Calculated properties

Within r²SCAN+rVV10, one calcium atom on an unsupported 1T-HfS2 monolayer with two sulfur vacancies, one on each side, at the closest possible distance (at the energy maximum along the penetration reaction coordinate) is found to have an absolute out-of-plane displacement from the sheet mid-plane of 0.90 Å, a q_Bader(Ca) of 1.46 e, a shortest Ca–S interatomic distance of 2.61 Å, a shortest Ca–Hf interatomic distance of 3.15 Å and a deformation energy of the sheet of 3.75 eV.
Within r²SCAN+rVV10, one rhenium atom on an unsupported 1T-ZrS2 monolayer with two sulfur vacancies, one on each side, at the closest possible distance (at the energy maximum along the penetration reaction coordinate) is found to have an absolute out-of-plane displacement from the sheet mid-plane of 0.07 Å, a q_Bader(Re) of -0.45 e, a shortest Re–S interatomic distance of 2.37 Å, a shortest Re–Zr interatomic distance of 2.44 Å and a deformation energy of the sheet of 1.71 eV.
a single helium atom on a pristine suspended single-layer 1H-MoSe2 membrane (physisorbed) was studied in r²SCAN+rVV10, where its distance from the centre plane of the sheet equals 5.21 Å, its q_Bader(He) equals 0.00 e, its nearest-neighbor distance from guest He to sheet Se equals 4.01 Å, its largest atomic shift in the 2D host lattice equals 0.00 Å and its M_tot (spin) equals 0.00 Bohr magnetons.
Within r²SCAN+rVV10, one P atom on free-standing pristine monolayer 1H-MoS2 (at a site where it displaces an atom of the sheet) (remark: bonds of the sheet break open) is found to have a distance from the centre plane of the sheet of 1.56 Å, an in-plane radial distance r from the defect center of 1.77 Å, a nearest-neighbor distance from guest P to sheet S of 1.93 Å and a nearest-neighbor distance from guest P to sheet Mo of 2.41 Å.
single Cd atom on freestanding 1H-phase MoSe2 monolayer with both Se atoms removed from each of two neighbouring columns (at the energy maximum along the penetration reaction coordinate) was studied in r²SCAN+rVV10, where its absolute out-of-plane displacement from the sheet mid-plane equals 4.45 Å, its q_Bader(Cd) equals 0.12 e, its Hirshfeld-partitioned spin magnetization on Cd equals 0.00 Bohr magnetons, its total spin moment of the cell equals 0.0 Bohr magnetons, its shortest Cd–Se interatomic distance equals 3.30 Å and its deformation energy of the sheet equals 0.00 eV.
Within r²SCAN+rVV10, Sc adatom on free-standing single-layer hexagonal BN with a four-atom vacancy (one N plus its three nearest neighbours) whose 6 rim atoms are singly H-terminated (as adsorbed) (remark: this method missed its lab check) is found to have an absolute out-of-plane displacement from the sheet mid-plane of 2.52 Å.
one calcium atom on an unsupported 1T-PtS2 monolayer with two sulfur vacancies, one on each side, at the closest possible distance (as adsorbed) was studied in r²SCAN+rVV10 (remark: this method missed its lab check), where its absolute out-of-plane displacement from the sheet mid-plane equals 1.99 Å.
a single In atom on free-standing monolayer 1H-MoS2 doped with O at both S sites of one column (at the energy maximum along the penetration reaction coordinate) was studied in r²SCAN+rVV10, where its absolute out-of-plane displacement from the sheet mid-plane equals 0.00 Å, its q_Bader(In) equals 0.97 e, its Hirshfeld-partitioned spin magnetization on In equals 0.04 Bohr magnetons, its total spin moment of the cell equals 1 Bohr magnetons, its shortest In–O interatomic distance equals 2.08 Å and its shortest In–Mo interatomic distance equals 2.43 Å.
Within r²SCAN+rVV10, one Ca atom on free-standing pristine monolayer GaS (at the transition state for passing through) is found to have an absolute out-of-plane displacement from the sheet mid-plane of 0.26 Å, a q_Bader(Ca) of 1.34 e, a Hirshfeld-partitioned spin magnetization on Ca of 0.00 Bohr magnetons, a total spin moment of the cell of 0.0 Bohr magnetons, a shortest Ca–S interatomic distance of 2.72 Å and a shortest Ca–Ga interatomic distance of 2.74 Å.
single Ta atom on suspended pristine single-layer 1H-WSe2, 6% biaxial tension applied (in its most strongly bound position) was studied in r²SCAN+rVV10, where its absolute out-of-plane displacement from the sheet mid-plane equals 0.00 Å, its q_Bader(Ta) equals 1.43 e, its Hirshfeld-partitioned spin magnetization on Ta equals 0.16 Bohr magnetons, its total spin moment of the cell equals 1 Bohr magnetons, its shortest Ta–Se interatomic distance equals 2.57 Å and its shortest Ta–W interatomic distance equals 2.67 Å.
one Mn atom on free-standing pristine monolayer 1H-WSe2, at 2% biaxial tension (at the transition state for passing through) was studied in r²SCAN+rVV10, where its absolute out-of-plane displacement from the sheet mid-plane equals 2.13 Å, its q_Bader(Mn) equals 0.80 e, its Hirshfeld-partitioned spin magnetization on Mn equals 3.85 Bohr magnetons, its total spin moment of the cell equals 3 Bohr magnetons, its shortest Mn–Se interatomic distance equals 2.23 Å and its shortest Mn–W interatomic distance equals 2.53 Å.
single Cd atom on freestanding 1H-phase WS2 monolayer with both S atoms removed from each of two neighbouring columns (as adsorbed) was studied in r²SCAN+rVV10 (remark: this method missed its lab check), where its absolute out-of-plane displacement from the sheet mid-plane equals 2.17 Å.